low-cristobalite SiO$_{2}$(101) (single-silanol coverage: 4.9 nm⁻²), gain peak (mostly the antisymmetric deformation of CH3 bonded to N) in the infrared difference spectrum (after less before, reacting groups only, field normal to the surface, 20 cm-1 line width) of the step O-HfCl3* + Me2NNH2 → O-HfCl2(NHNMe2)* + HCl (earlier: HfCl4 binds at O-H and loses Cl as HCl), 1.6 nm² cell by r2SCAN+rVV10 (remark: not checked against measurements; the product may have lower forms) -> ΔI$_{IR}$ gained per cell (equal-height single line) 12 km/mol